Computed values

CaCu2Si2N (space group I4/mmm) / r²SCAN / volume per atom: 14.7 Å³/atom